Computed values

We ran r2SCAN+rVV10 on ScSiGeTaO8 [I-4m2, tetragonal] ((001)-plane biaxial strain: +2.4%) and found that its hole mass (harmonic mean over directions) is 2.551 m_e.
We ran r2SCAN+D3(BJ) on cinnabar (HgS) [P3221] (at 2 GPa) (remark: doubtful: two programs disagree under rev-vdW-DF2) and found that its hole mass (harmonic mean over directions) is 1.122 m_e.
When CaTl2Se2O8 [R-3m, rhombohedral] is calculated with r2SCAN+rVV10 (remark: doubtful), the hole mass (harmonic mean over directions) is 1.921 m_e.
We ran r2SCAN on MgO [Pm-3m] (at 4 GPa) and found that its hole mass (harmonic mean over directions) is 1.097 m_e.
We ran r2SCAN on SrMgYTaO6 [F-43m, cubic] (in the unit cell of BaMgYTaO6) and found that its hole mass (harmonic mean over directions) is 1.159 m_e.
We ran PBEsol on Ga2BN3 [Imm2, orthorhombic] (at 2.5 GPa) and found that its hole mass (harmonic mean over directions) is 0.493 m_e.
We ran PBEsol on Li2CdSTe [P3m1, trigonal] ((0001)-plane biaxial strain: +1.5%) and found that its hole mass (harmonic mean over directions) is 0.370 m_e, its energy relative to the unstrained cell is 2.108 meV/atom and its mean in-plane stress, positive in tension is 1.030 GPa.
We ran optB88-vdW on AgGeSeF [P4/nmm, tetragonal] and found that its hole mass (harmonic mean over directions) is 0.446 m_e.